Simulation summary

[DFT-HSE06] monoclinic HfO2 in P21/c, Ba on Hf's site next to Ta on Hf's site, charge 0, spin 1/2, about C1 symmetry, nucleus: O with 3 Hf at 2.05 to 2.12 Å, 2.67 Å from the atom with the most spin (remark: this charge is never the stable one): integrated p spin density inside the atomic PAW sphere = 0.019 electrons
[DFT-HSE06] monoclinic ZrO2 in P21/c, Cl on O's site next to N on O's site, charge +1, spin 1/2, on the O site with 3 Zr at a mean 2.09 Å and the O site with 3 Zr at a mean 2.09 Å, about C1 symmetry, nucleus: O with 3 Zr at 2.10 to 2.13 Å, 2.72 Å from the atom with the most spin (remark: this charge is never the stable one): integrated p spin density inside the atomic PAW sphere = 0.031 electrons
[DFT-HSE06] monoclinic Ga2O3, Ca-on-Ga substitution paired with a Zn-on-Ga substitution, charge -1, spin 1/2, on the Ga site with 4 O at a mean 1.84 Å and the Ga site with 6 O at a mean 2.00 Å, about C1 symmetry, nucleus: O with 3 Ga at 1.87 to 2.00 Å, 2.5 Å from the atom with the most spin: integrated p spin density inside the atomic PAW sphere = 0.113 electrons
[DFT-HSE06] theta-Al2O3 in C2/m, N on O's site next to a vacancy of Al, charge 0, spin 1, on the Al site with 4 O at a mean 1.77 Å and the O site with 3 Al at a mean 1.83 Å, about Cs symmetry, nucleus: O with 4 Al at 1.79 to 2.02 Å, 3.2 Å from the atom with the most spin: integrated p spin density inside the atomic PAW sphere = 0.009 electrons
[DFT-HSE06] α-quartz SiO2 in P3221, S on O's site next to Zr on Si's site, charge +1, spin 1/2, about C1 symmetry, nucleus: O with 1 Si at 1.61 Å and 1 Zr at 1.90 Å, 2.91 Å from the atom with the most spin: integrated p spin density inside the atomic PAW sphere = 0.013 electrons
[DFT-HSE06] MgO, Na-on-Mg substitution, charge 0, spin 1/2, about Cs symmetry, nucleus: O with 5 Mg at 2.13 to 2.17 Å and 1 Na at 2.23 Å, with the most spin (remark: HSE06, which gave the structure, may spread the hole too far; its structure isn't quite that of the measured centre): integrated p spin density inside the atomic PAW sphere = 0.461 electrons
[DFT-HSE06] GaN, Fe-on-Ga substitution paired with a Li-on-Ga substitution, charge 0, spin 5/2, about C1 symmetry, nucleus: N with 1 Fe at 1.85 Å, 2 Ga at 1.95 to 1.96 Å and 1 Li at 2.15 Å, 1.85 Å from the atom with the most spin (remark: the ground state is unsure; may be spin-contaminated): integrated p spin density inside the atomic PAW sphere = -0.227 electrons
[DFT-HSE06] h-BN in P63/mmc, O-on-N substitution paired with an O-on-N substitution, at the measured lattice, charge -1, spin 1/2, about C1 symmetry, nucleus: O with 2 B at 1.40 to 1.41 Å, part of the defect, 1.41 Å from the atom with the most spin: integrated p spin density inside the atomic PAW sphere = 0.059 electrons
[DFT-HSE06] AlN, C-on-N substitution paired with an O-on-N substitution, charge +1, spin 1/2, about C1 symmetry, nucleus: N with 4 Al at 1.89 to 1.91 Å, 3.0 Å from the atom with the most spin: integrated p spin density inside the atomic PAW sphere = 0.047 electrons
[DFT-HSE06] HfZrO4 in Pc, Ga-on-Hf substitution paired with a Sc-on-Hf substitution, polar orthorhombic phase, Hf and Zr in alternate (001) planes, charge -1, spin 1/2, about C1 symmetry, nucleus: O with 1 Ga at 2.00 Å, 1 Zr at 2.34 Å and 1 Sc at 2.41 Å, with the most spin (remark: this charge is never the stable one): integrated p spin density inside the atomic PAW sphere = 0.674 electrons
[DFT-HSE06] cubic Y2O3 in Ia-3, Fe on Y's site, charge -1, spin 2, on the Y site with 6 O at a mean 2.28 Å, about Ci symmetry, nucleus: O with 1 Fe at 2.23 Å and 3 Y at 2.24 to 2.30 Å, 2.23 Å from the atom with the most spin, mean of 2 alike: integrated p spin density inside the atomic PAW sphere = 0.028 electrons
[DFT-HSE06] rutile TiO2 in P42/mnm, Pd on Ti's site, charge -1, spin 1/2, about D2h symmetry, nucleus: O with 2 Ti at 1.88 to 1.97 Å and 1 Pd at 2.02 Å, 2.02 Å from the atom with the most spin, mean of 4 alike: integrated p spin density inside the atomic PAW sphere = 0.005 electrons